First-principles data

Within DFT (PBEsol), ordered Hf₀.₅Ti₀.₅Pd₃ in No. 123 (remark: doubtful: the average over energy may be far from the value at the Fermi level itself, and can even change the other way) is found to have an electronic DOS in a window of about ±0.4 eV centered on the Fermi energy of 0.662 states/eV per atom.